Computed values

| Formula | Space group | Theory | Linear dichroism of the S K edge [Mb] | Depth of the S K edge's first peak under the conduction band by the Bethe-Salpeter equation [eV] |
|---|---|---|---|---|
| (SF3)(BF4) | P21/m | BSE on r²SCAN | 2.10 | 7.7 |